Simulation summary

crystal  system  theory  remark  result
tetragonal (P42/nmc) Hf0.5Zr0.5O2 with Co on 6.25% of the cation sites and compensating vacancies on 3.12% of the O sites  stress-free, one quasi-random Hf15Zr15Co2O62 cell  DFT-HSE06  the same calculation in r2SCAN+rVV10 missed its lab check; the tetragonal cell is distorted, and is tetragonal only on average  mean strain-clamped static permittivity, electronic plus ionic 41.8; smallest principal value of εr^S (static) 20.0; intermediate principal static dielectric constant at constant strain 37.3; largest principal static dielectric constant at fixed strain 67.9
TiO₂ in the rutile structure with Ti partially replaced by Zn and Ta (2 and 4, respectively, in 12 formula units)  lowest arrangement found, stress-free, space group Cmm2, the ideal rutile cell's axes a ≤ b, single domain at 0 K and fixed strain  DFT-PBEsol  the same calculation in r2SCAN+rVV10 missed its lab check; undoped rutile TiO2 comes out much too soft  Tr(ε_static)/3 79.9; εa(0) 90.9; static permittivity in the b direction 90.9; static k value in the c direction 58.0
Pca21-phase HfO₂ doped with 6.25% Al and 3.12% Ti (cation-site basis) and containing 1.56% compensating O vacancies (O-site basis)  cell and ions relaxed to zero stress, single Hf₂₉Al₂TiO₆₃ SQS cell  DFT-PBEsol  -  mean strain-clamped static permittivity, electronic plus ionic 24.8; εa at fixed strain (static, long axis) 20.3; κ along b (static, fixed strain) 26.2; εcc(0) at fixed strain, c being the polar axis 28.1
Pca2₁ ZrO₂:N (6.25% anion-site substitution, 3.12% of O sites vacant for charge compensation)  relaxed lattice, Zr₃₂O₅₈N₄ simulation cell  DFT-HSE06  the polar phase is strongly distorted; a more distorted form of the stress-free polar phase is lower  mean strain-clamped static permittivity, electronic plus ionic 27.0; εa at fixed strain (static, long axis) 21.9; κ along b (static, fixed strain) 29.3; εcc(0) at fixed strain, c being the polar axis 29.9
polar orthorhombic (Pca2_1) Hf₀.₅Zr₀.₅O₂, Ge on 3.12% of cation sites, uncompensated O vacancies on 3.12% of O sites  cell and ions relaxed to zero stress, single Zr₁₆Hf₁₅GeO₆₂ SQS cell  DFT-r2SCAN  not checked against measurements  mean strain-clamped static permittivity, electronic plus ionic 24.1; one third of the trace of the optical dielectric tensor 5.11; εa at fixed strain (static, long axis) 20.4; κ along b (static, fixed strain) 26.4; εcc(0) at fixed strain, c being the polar axis 25.6
P42/nmc tetragonal Hf₀.₅Zr₀.₅O₂, Bi on 18.8% of cation sites, compensating O vacancies on 4.69% of O sites  cell and ions relaxed to zero stress, single Hf₁₃Zr₁₃Bi₆O₆₁ SQS cell  DFT-r2SCAN  the same calculation in r2SCAN+rVV10 missed its lab check; the tetragonal cell is distorted, and is tetragonal only on average  mean strain-clamped static permittivity, electronic plus ionic 39.1; smallest principal value of εr^S (static) 33.9; intermediate principal static dielectric constant at constant strain 38.6; largest principal static dielectric constant at fixed strain 44.7
vacancy-compensated In-doped Hf₀.₅Zr₀.₅O₂ (monoclinic, P21/c) with 18.8% In on cation sites and 4.69% vacancies on O sites  cell and ions relaxed to zero stress, single Hf₁₃Zr₁₃In₆O₆₁ SQS cell  r2SCAN+rVV10  -  mean strain-clamped static permittivity, electronic plus ionic 17.1; smallest principal value of εr^S (static) 14.6; intermediate principal static dielectric constant at constant strain 17.7; largest principal static dielectric constant at fixed strain 18.9
tetragonal (P42/nmc) ZrO2 with Al on 6.25% of the cation sites and Ta on 6.25% of the cation sites  clamped to the polar phase's (001) plane at +2% biaxial strain, in its own lowest orientation, one quasi-random Zr28Al2Ta2O64 cell  DFT-r2SCAN  the same calculation in r2SCAN+rVV10 missed its lab check; the tetragonal cell is distorted, and is tetragonal only on average  mean strain-clamped static permittivity, electronic plus ionic 27.5; static permittivity normal to the film at fixed strain, with its fourfold axis in the film's plane 31.9; smallest principal value of εr^S (static) 17.9; intermediate principal static dielectric constant at constant strain 29.8; largest principal static dielectric constant at fixed strain 34.9